Calculated properties

Compound, Space group, Case, Method, Strain perpendicular to the (001) plane [%]
Zn2SSe, P-4m2, +1.6% biaxial strain in the (001) plane, r²SCAN, -1.934
intermetallic Ti8NbVCo2, I4/mmm, +2% biaxial strain in the (001) plane, GGA-PBEsol, -2.244
Y2SiMoO8, I-4, +1.2% biaxial strain in the (001) plane, r²SCAN, -0.945
rutile HfO2, P42/mnm, +1% biaxial strain in the (001) plane, r²SCAN, -0.610
TiGeO4, I-4m2, -1.2% biaxial strain in the (001) plane, GGA-PBEsol, 1.441
gallium aluminum phosphide (Ga3AlP4), P-4m2, -0.75% biaxial strain in the (001) plane, r²SCAN, 0.668
cobalt ruthenium silicide (Co2RuSi2), I4/mmm, -1% biaxial strain in the (001) plane, r²SCAN, 1.216
Zn3S2Te, I-4m2, +1.2% biaxial strain in the (001) plane, HSE, -1.474
intermetallic Ag2Au, I4/mmm, +1% biaxial strain in the (001) plane, r²SCAN, -1.624
LaRu2SiAs, I4mm, -0.5% biaxial strain in the (001) plane, r²SCAN, 0.491
BaNiPF, P4/nmm, -0.8% biaxial strain in the (001) plane, r²SCAN, 0.829
Ga2Te5, I4/m, -1.2% biaxial strain in the (001) plane, r²SCAN, 0.406
gallium aluminum phosphide (Ga2AlP3), I-4m2, +3% biaxial strain in the (001) plane, r²SCAN, -2.768
cobalt aluminum germanide (Co4Al3Ge), P4/mmm, -2% biaxial strain in the (001) plane, GGA-PBEsol, 2.352
copper vanadium sulfide (Cu2VS4), P-42m, +1.6% biaxial strain in the (001) plane, r2SCAN+D3(BJ), -1.592
magnesium zinc oxide (Mg2Zn3O5), I4/mmm, +3% biaxial strain in the (001) plane, r²SCAN, -2.598